Calculated properties

AlB2-type VB2 (space group P6/mmm), at 600 K by DFT-r2SCAN => frequency below which heat is carried (50%) 159 cm-1, frequency below which heat is carried (90%) 549 cm-1
V3Si2O8 (space group Pc), at 600 K by r2SCAN+U => frequency below which heat is carried (50%) 89 cm-1, frequency below which heat is carried (90%) 215 cm-1
cubic Ga4 Mn1 (space group Im-3m), at 600 K by DFT-r2SCAN => frequency below which heat is carried (50%) 72 cm-1, frequency below which heat is carried (90%) 207 cm-1
LiUO2(BO3) (space group P21/c), at 300 K by DFT-r2SCAN => frequency below which heat is carried (50%) 45 cm-1, frequency below which heat is carried (90%) 122 cm-1